First-principles data

## NiZnSi in Pnma, no. 62
HSE06 results
calculated E_gap: 0.0 eV

## Sr2CuZrSe5 in Cmc21, no. 36
HSE06 results
calculated E_gap: 0.0 eV

## SrPtAuSb2 in P21/m, no. 11
r2SCAN results
5d orbital population per Pt atom (occupied states): 9.1
band center ε_5d − E_F of occupied Pt states: -3.81 eV
5d orbital population per Au atom (occupied states): 9.7
band center ε_5d − E_F of occupied Au states: -4.78 eV
5s orbital population per Sb atom (occupied states): 1.8
band center ε_5s − E_F of occupied Sb states: -9.73 eV

## Tl2SeS2 in Cmc21, no. 36
r²SCAN+rVV10 results
a-axis hole mass m_h,a: 0.81 m₀
m_h* along b: 0.97 m₀
c-axis hole effective mass: 1.6 m₀

## In8Bi3 in C2/m, no. 12
r²SCAN+rVV10 results
remark: metallic, and in good metals electrons carry most of the heat
K/G: 6.98
longitudinal wave velocity: 2.45 km/s
shear-wave speed c_s: 0.85 km/s
Debye-averaged speed of sound: 0.97 km/s
Debye temperature T_D: 95 K
minimum lattice contribution to the thermal conductivity: 0.25 W m-1 K-1

## CePtAl2 in Cmcm
r2SCAN results
average volume per atom: 21 Å3/atom

## BiSn4TeSe2 in P2/m, no. 10
r²SCAN+rVV10 results
unscreened Drude plasma energy: 4.22 eV
minimum principal-axis bare plasma energy ħω_p,min: 4.00 eV
lowest-energy plasmon: 14.93 eV
−ε′/ε″ (633 nm): 0.35
solar-weighted absorptance of an optically thick sample: 32 %
luminous transmittance of a 10 nm thick film: 11 %

## Mn12O17F7 in P1, no. 1
r²SCAN+U results
average volume per atom: 10 Å3/atom